Computed values

cobalt-doped Hf<sub>0.5</sub>Zr<sub>0.5</sub>O<sub>2</sub> in the polar Pca2_1 phase, Co on 9.38% of cation sites with compensating V_O on 4.69% of O sites, stress-free, one quasi-random Zr15Hf14Co3O61 cell by r2SCAN+rVV10 -> effective coordination number of Co 5.2, mean bond length of Co 2.097 Å, effective coordination number of Hf 6.4, mean bond length of Hf 2.115 Å, effective coordination number of Zr 6.6, mean bond length of Zr 2.138 Å